SbSe2, neutral V_Se center in a sheet, supercell of 48 atoms, under selenium-rich conditions by MS0 (remark: doubtful: it includes the strain energy of another functional's geometry) -> formation energy -0.12 eV
ordered In0.75Al0.25As [I-42m, tetragonal], neutral V_In center (site 1 of 2), 40-atom supercell, referenced to the pure elements by LDA (remark: doubtful) -> formation energy 3.50 eV